Calculated properties

Compound	Space group	Case	Method	Binding energy of chains in HSE06+MBD-FI [meV/Å]
triclinic PdSe$_2$I$_6$	#2	scheme: MBD-FI, parts: chains	HSE06+MBD-FI	126